Simulation summary

low quartz (silicon(IV) oxide), N-Cu pair (N_O–Cuᵢ), charge +2, spin 1, about C1 symmetry, nucleus: Cu with 1 N at 1.85 Å and 2 O at 1.91 to 2.21 Å, part of the defect, 1.85 Å from the atom with the most spin; DD-PBE0 on HSE06 geometries (remark: not checked against measurements); quadrupole coupling eQVzz/h of ⁶³Cu -63.6 MHz
the reaction CH2NH2* → CHNH2* + H* on Ru(10-15); harmonic transition-state theory on RPBE//rev-vdW-DF2; log10 of the forward rate constant in s⁻¹ (200 °C) 6.8; log10 of the forward rate constant in s⁻¹ (300 °C) 7.9; log10 of the forward rate constant in s⁻¹ (400 °C) 8.7; log10 of the backward rate constant in s⁻¹ (300 °C, per site at unit coverages) 7.5
gaseous Re(NH2), name: amidorhenium; r²SCAN-D4//ωB97X-D3(BJ) (remark: not checked against measurements; includes a large, rough spin-orbit shift; a structure keeps a stray imaginary mode); anion vertical detachment energy 0.76 eV
isolated Cr⁰–As⁰ atom pair, lowest electronic state found, relative to the separate atoms; scalar-relativistic MP2 (remark: not checked against measurements); interaction energy (0.9 Å apart) 165.8 eV; interaction energy (1 Å apart) 103.4 eV; interaction energy (1.1 Å apart) 64.33 eV; interaction energy (1.2 Å apart) 42.27 eV; interaction energy (1.3 Å apart) 26.38 eV; interaction energy (1.5 Å apart) 9.553 eV
LaGaBi₂ (P6/mmm, No. 191), r2SCAN structure; HSE06 (remark: without dispersion, so weakly bound layers or chains may lie too far apart); product ρλ of resistivity and mean free path (constant mean free path, along a) 50.3 ×10⁻¹⁶ Ω m²; product ρλ of resistivity and mean free path (constant mean free path, along c) 19.5 ×10⁻¹⁶ Ω m²; product ρλ of resistivity and mean free path (constant mean free path, from the conductivity's mean over directions) 32.9 ×10⁻¹⁶ Ω m²
amorphous gallium-zinc oxide (2:1 Ga:Zn), O atom (bonded to 3 Ga at 1.83 to 2.00 Å), defect-free, quenched sample 1; r²SCAN with semicore states (remark: such values missed their lab check; a learned potential made the glass); quadrupole coupling C_Q of ¹⁷O 5.58 MHz
gaseous SnH(NMe2)2, name: bis(dimethylamido)hydridotin; binary-encounter-Bethe (BEB) theory on Hartree-Fock orbitals with an ωB97M-V threshold (remark: not checked against measurements; its ionization threshold is unsure); total electron-impact ionization cross section at 50 eV 18.9 Å²; total electron-impact ionization cross section at 70 eV 19.9 Å²; total electron-impact ionization cross section at 100 eV 19.2 Å²; total electron-impact ionization cross section at 200 eV 15.0 Å²; total electron-impact ionization cross section at 500 eV 8.73 Å²; total electron-impact ionization cross section at 1000 eV 5.26 Å²
Al(111) surface carrying 3.6 adsorbed hydrogen atoms per nm², with no termination before adsorption, removal of one surface atom as AlH(g), 0.83 nm² cell; RPBE//r²SCAN+rVV10 (remark: not checked against measurements; an upper bound); removal energy (at the easiest site found, with any ligands taken from the surface) 2.61 eV